{"formula": "TiPdAu2", "sg": "Pmmn", "case": "(100) surface, film thickness 9.4 Å", "xc": "EAM (force field)", "E_surf [J/m2]": 1.12}
{"formula": "Ta2VFe3", "sg": "P63/mmc", "case": "(10-10) surface, film thickness 12.6 Å", "xc": "DFT (r2SCAN)", "remark": "doubtful: it includes the strain energy of another functional's geometry", "E_surf [J/m2]": 3.00}
{"formula": "Ba6PtAs2", "sg": "C2/m", "case": "(010) surface, 6.9 Å film", "xc": "DFT (r2SCAN)", "remark": "doubtful: it includes the strain energy of another functional's geometry", "E_surf [J/m2]": 0.49}
{"formula": "CdAlSbS", "sg": "R3m", "case": "(11-20) surface, film thickness 8.5 Å", "xc": "DFT (r2SCAN)", "E_surf [J/m2]": 0.47}
{"formula": "Be2ZnTe3", "sg": "Cc", "case": "(010) surface, film thickness 18.3 Å", "xc": "DFT (LDA)", "remark": "doubtful: it includes the strain energy of another functional's geometry", "E_surf [J/m2]": 0.61}
{"formula": "Fe2Pt2Ni5", "sg": "C2/m", "case": "(100) surface, 12.0 Å film", "xc": "vdW-DF-cx", "remark": "doubtful: it includes the strain energy of another functional's geometry", "E_surf [J/m2]": 2.31}
{"formula": "K3BP2", "sg": "C2/c", "case": "(110) surface, film thickness 12.3 Å", "xc": "hybrid DFT (HSE06)", "E_surf [J/m2]": 0.24}
{"formula": "AcCuF6", "sg": "R-3m", "case": "(11-20) surface, film thickness 7.1 Å", "xc": "SevenNet-0 (machine-learned potential)", "E_surf [J/m2]": 0.24}
{"formula": "Ag6Al", "sg": "I4/mmm", "case": "(001) surface, 13.5 Å film", "xc": "PET-MAD-S 1.6 (machine-learned potential)", "E_surf [J/m2]": 1.04}
{"formula": "MgHf2Ni2", "sg": "P4/mbm", "case": "(100) surface, film thickness 14.4 Å", "xc": "vdW-DF-cx", "remark": "doubtful: it includes the strain energy of another functional's geometry", "E_surf [J/m2]": 2.21}
{"formula": "CaAlAsO", "sg": "P63mc", "case": "(11-20) surface, 5.8 Å film", "xc": "hybrid DFT (HSE06)", "E_surf [J/m2]": 0.87}
{"formula": "CaMg2PBi", "sg": "P3m1", "case": "(11-20) surface, film thickness 6.7 Å", "xc": "AM05", "remark": "doubtful: it includes the strain energy of another functional's geometry", "E_surf [J/m2]": 0.71}
{"formula": "CaIrNiP2", "sg": "I-4m2", "case": "(100) surface, film thickness 9.9 Å", "xc": "DFT (LDA)", "remark": "doubtful: it includes the strain energy of another functional's geometry", "E_surf [J/m2]": 1.30}
{"formula": "scandium(III) sulfide (Sc2S3)", "sg": "R-3c", "case": "(10-10) surface, film thickness 7.4 Å", "xc": "vdW-DF-cx", "remark": "doubtful: it includes the strain energy of another functional's geometry", "E_surf [J/m2]": 0.67}
{"formula": "TaVB4", "sg": "P6/mmm", "case": "(11-20) surface, film thickness 6.1 Å", "xc": "DFT (r2SCAN)", "E_surf [J/m2]": 2.83}
{"formula": "Zr4AuAg", "sg": "P4/mmm", "case": "(110) surface, 4.6 Å film", "xc": "SG4", "remark": "doubtful: it includes the strain energy of another functional's geometry", "E_surf [J/m2]": 1.79}
{"formula": "In2GaAs3", "sg": "C2221", "case": "(110) surface, 5.7 Å film", "xc": "DFT (r2SCAN)", "remark": "doubtful: it includes the strain energy of another functional's geometry", "E_surf [J/m2]": 0.75}
{"formula": "Ta2Ru3", "sg": "I4/mmm", "case": "(110) surface, film thickness 8.9 Å", "xc": "PET-MAD-S 1.6 (machine-learned potential)", "E_surf [J/m2]": 2.74}
{"formula": "Cs2PdSb2", "sg": "Cmcm", "case": "(010) surface, 22.6 Å film", "xc": "hybrid DFT (HSE06)", "E_surf [J/m2]": 0.14}
{"formula": "laurionite-type SrHOI", "case": "(010) surface, film thickness 8.4 Å", "xc": "DFT (PBEsol)", "E_surf [J/m2]": 0.45}
{"formula": "beryllium oxide (BeO)", "sg": "P63/m", "case": "(0001) surface, film thickness 4.1 Å", "xc": "DFT (PBEsol)", "E_surf [J/m2]": 1.34}
{"formula": "HfPd2Au", "sg": "P4/mmm", "case": "(110) surface, film thickness 9.7 Å", "xc": "hybrid DFT (HSE06)", "remark": "doubtful: it includes the strain energy of another functional's geometry", "E_surf [J/m2]": 1.37}
{"formula": "Rb3O4F", "sg": "I4/mmm", "case": "(100) surface, 6.1 Å film", "xc": "hybrid DFT (HSE06)", "remark": "doubtful: it includes the strain energy of another functional's geometry", "E_surf [J/m2]": 0.20}
{"formula": "Sr4Mg3", "sg": "I4/mmm", "case": "(101) surface, film thickness 8.1 Å", "xc": "vdW-DF3-opt2", "remark": "doubtful: it includes the strain energy of another functional's geometry", "E_surf [J/m2]": 0.56}